## InS (P6₃/mmc)
LDA results
B_0: 35 GPa